DFT results

| compound | symmetry | case | theory | remark | result |
|---|---|---|---|---|---|
| a single Ru adatom on monolayer h-BN under 3% of biaxial tension | - | - | r2SCAN+rVV10 | - | closest B separation at the diffusion saddle point (lowest-barrier hop) 2.15 Å; transition-state height above the clean surface's topmost atom, for the lowest-barrier hop 2.01 Å; q_Bader(TS), lowest-barrier hop 0.18 e; magnitude of the adatom's Hirshfeld magnetic moment (spin only) at the easiest hop's transition state 1.86 μ_B |
| non-crystalline In-Zn oxide of metal composition In:Zn = 1:5 | - | O atom (neighbours Zn at 1.91 Å (which has 4 O), Zn at 1.94 Å (4 O), Zn at 2.00 Å (4 O), Zn at 2.01 Å (3 O); 2.55 Å from the defect) at interstitial H (charge -1; as H on metal; nearest metals Zn at 1.7 Å, Zn at 1.8 Å, Zn at 2.2 Å, Zn at 2.7 Å and Zn at 2.7 Å) | DFT-r2SCAN | not checked against measurements; a learned potential made the glass; usually not the lowest form at this charge; without the cell's charged background, about 0.2 eV higher per unit of positive charge; with the core hole its sign may differ | initial-state O 1s binding energy relative to the average for oxygen in the defect-free film 0.07 eV; initial-state O 1s core-level shift (CLS) from the same atom's binding energy in the pristine structure -0.51 eV |
| F-modified Al(111) (1.2 F nm⁻² added to the bare surface) | - | recoil ejection of F from the surface, kick along the outward normal to the F atom, which has 1 F-Al bond to the surface and is outermost, 0.83 nm² cell at 0 K | PBEsol on r2SCAN geometries | the same calculation in r2SCAN missed its lab check on differences between elements' cohesive energies | frozen-geometry removal energy E_rem of neutral F 5.53 eV |
| hydrogen interstitial defect in amorphous In-W-Zn oxide of metal composition In:W:Zn = 3:1:2 | - | mean over samples | DD-PBE0 | a learned potential made the glass; the activation energy is too high, to judge by measurements on In-Ga-Zn oxides | long-range migration barrier from the lowest-energy site, charge state +1 1.28 eV |
| freestanding Al₂O₃ thin film with (2̄01) surfaces and 6 cation layers derived from the bulk θ structure (C2/m) | - | indexed on a 11.8 × 2.9 × 5.6 Å cell, 2×1 cell, with 2 H2O taken up on each face per 41 Å² cell | LDA on r2SCAN+rVV10 geometries | the same calculation in r2SCAN+rVV10 missed its lab check | surface energy per unit area (mean of both faces, relative to the crystal and free H2O at 0 K) -0.2 J/m^2; adsorption energy per H₂O relative to the bare film (negative if favorable) -2.076 eV |
| HZO (HfZrO₄) | Pc | substitutional N on the O site (N_O), on the O site with 2 Hf + 1 Zr neighbours at a mean 2.11 Å, net spin 1 μB at charge +2 and 0 μB at charge +1, in a metastable form at charge +2 | DD-r2SCAN | - | ΔQ in the one-dimensional configuration coordinate diagram (+2/+1) 2.96 amu^½ Å; maximum displacement of any atom between the q = +2 and q = +1 geometries 0.25 Å |
| m-hafnium oxide | - | Ba-vacancy pair (Ba_Hf–V_O), charge +1, spin 1/2, on the O site with 3 Hf at a mean 2.08 Å, about C1 symmetry, nucleus: Hf with 7 O at 2.02 to 2.32 Å, 4.81 Å from the atom with the most spin | DFT-HSE06 | this charge is never the stable one; the isotropic part lacks core polarization | ¹⁷⁷Hf isotropic hyperfine parameter a_iso -0.74 MHz; axial part (A∥ − A_iso)/2 of the ¹⁷⁷Hf hyperfine tensor 0.04 MHz |
| V at the coincidence interface of Cu(111) with Si-terminated 3C-SiC(111) | - | one solute atom per 0.72 nm², matched at 13:9 surface cells, rotated by 13.9°, SiC strained by -1.4% and -1.4% | DFT-r2SCAN | this method missed its lab check; an idealized interface, with no sites tried inside the SiC; the conductor would break within itself first; includes a transfer of charge that parted faces wouldn't have | Rice-Wang change in cleavage work per impurity atom (negative when embrittling), impurity left on the SiC side of the cleaved interface 0.21 eV; change in work of separation per unit area, solute on the SiC fracture surface 0.05 J/m^2 |
| Si–O bond cleavage in the silicon oxynitride cluster model Si(OH)₃-OSi(NH₂)₃ by HF together with H₃O⁺ in aqueous solution | - | 3 further explicit waters, etchant at 1 mol/L, its parts already together, associative path | ωB97M-V/SMD//B3LYP-D4 | this method missed its lab check | electronic energy of the reactant complex relative to the isolated reactants -107.7 kJ mol⁻¹; electronic energy of the first saddle point (Si–F bond formation) measured from the separated reactants -86.2 kJ mol⁻¹; electronic energy ΔE of the addition intermediate referenced to the free reactants -119.2 kJ mol⁻¹; E_elec(TS2, Si–O breaking and H transfer) − E_elec(separated reactants) -85.9 kJ mol⁻¹; electronic energy of the exit-channel complex relative to the separated-reactant asymptote -125.2 kJ mol⁻¹ |
| amorphous 1:2:1 indium-gallium-zinc oxide | - | Zn atom (bonded to 3 O and 1 H; to 4 O without the defect; 1.67 Å from the defect) at an O vacancy holding one H (charge -1; as H on metal; the missing O was bonded to 1 In, 1 Ga and 1 Zn; nearest metals Zn at 1.7 Å, Ga at 1.9 Å, In at 2.6 Å, Ga at 3.0 Å and Ga at 3.4 Å) | HSE06 on r2SCAN geometries | such values missed their lab check; a learned potential made the glass; it may ionize in a larger cell; metals trap two of the electrons, and in HSE06 such forms are almost never as stable as charge +1 | ⁶⁷Zn NQCC (C_Q) -11.5 MHz |
| β-Si₃N₄(0001) (NH₂: 6.0 nm⁻², NH: 6.0 nm⁻²) | - | band of the N-H stretch of hydrogen-bonded NH2 bonded to Hf and Si (the higher in wavenumber of 2 such; one mode per cell) at the reacting site after the step N-HfCl3* + NH3 → N-HfCl2(NH2)* + HCl (earlier: HfCl4 binds at N-H and loses Cl as HCl), 1.5 nm² cell | rev-vdW-DF2 | the product may have lower forms | mean bond length ⟨r⟩ of the stretching bonds 1.033 Å |
| a shorted capacitor of wurtzite AlN (0001) between Ru(0001) electrodes | - | 8 cation planes thick, hcp Ru strained to fit the film, abrupt single-domain model, with 1/3 N removed for each outermost cation at its top interface, polarized away from the top interface, at the interface that the polarization points toward | r2SCAN+rVV10 | not checked against measurements | interlayer spacing between the last cation layer of the film and the first electrode layer 2.48 Å; corrugation of the electrode plane nearest the film 0.05 Å; area-normalized Bader charge of the adjacent half-electrode -5.61 e/nm²; average net charge on the film's outermost nitrogen atoms from Bader analysis -2.38 e; maximum height of the film's N atoms above its outermost cation plane -0.62 Å |
| amorphous SiO₂ bearing free OH, reconstructed and then loaded with 5.5 HF per square nanometre | - | recoil ejection of H from the surface, kick along the outward normal to the H atom and not to its ligands, which has 1 H-F bond to the surface or its ligands and lies 2.42 Å below the highest atom, 1.45 nm² cell at 0 K | r2SCAN molecular dynamics | not checked against measurements; may be off, as the trajectory didn't conserve energy well; a learned potential made the glass | critical recoil energy 6.21 eV; ratio of threshold recoil energy to frozen-atom removal energy 1.03 |
| Ta3N5 | Cmcm | K on Ta's site, on the 8f site with 6 N neighbours at a mean 2.09 Å | DFT-HSE06 | - | shortest K–N bond length, q = -4 2.25 Å; magnitude of the K displacement from its lattice site for defect charge -4 0.26 Å |
| antipolar orthorhombic (Pbca) ZrO2 with La on 6.25% of the cation sites and compensating vacancies on 1.56% of the O sites | - | clamped to the polar phase's (111) plane at +1% biaxial strain, in its own lowest orientation, one quasi-random Zr30La2O63 cell | HSE06 on r2SCAN+rVV10 geometries | not checked against measurements | HOMO energy relative to the polar Pca2_1 film, anion-aligned -0.07 eV; anion-aligned conduction band edge, with the polar Pca21 film's conduction band edge as zero 0.12 eV |
| Si diffusion along the Σ5 (001) twist grain boundary in bcc Mo | - | - | RPBE | the same calculation in r2SCAN missed its lab check | sum of migration energy along [310] and any defect formation energy 2.44 eV; sum of migration energy along [1̄30] and any defect formation energy 2.44 eV; activation energy in the easiest direction minus the bulk value -1.35 eV; segregation-corrected activation energy difference, Qgb + E_seg − Q_bulk (easiest direction) -2.22 eV |